crystal, space group, case, theory, remark, energy of formation [eV]
TaSiC2, R3m, "neutral hydrogen interstitial, vs. pure elements, 28 atoms/cell", SevenNet-l3i5 (machine-learned potential), -, 0.74
Mo4S2Se3Te3, P3m1, "neutral tellurium vacancy defect (site 1 of 3), vs. pure elements, 36 atoms/cell", LDA, doubtful: it includes the strain energy of another functional's geometry, 2.27
Ga4PAsSb2, P1, "neutral antimony vacancy defect (site 2 of 2), vs. pure elements, 32 atoms/cell", r2SCAN, -, 2.47
Hf2SSe2Te, P3m1, "neutral selenium-on-tellurium antisite, vs. pure elements, 24 atoms/cell", PET-OMat-S (machine-learned potential), doubtful: it includes the strain energy of another functional's geometry, -0.86
SrPd2As2, I4/mmm, "neutral arsenic vacancy defect, vs. pure elements, 25 atoms/cell", SevenNet-0 (machine-learned potential), -, 1.02
stishovite (silica), -, "neutral hydrogen interstitial, supercell of 24 atoms, under oxygen-rich conditions", SevenNet-l3i5 (machine-learned potential), -, 1.74
SnGe5Si2, P3m1, "neutral Sn vacancy, 32-atom cell, from the pure elements", LAK, doubtful: it includes the strain energy of another functional's geometry, 2.21
Zr3TaC4, R-3m, "neutral H interstitial, 32-atom cell, from the pure elements", PBEsol, -, 0.70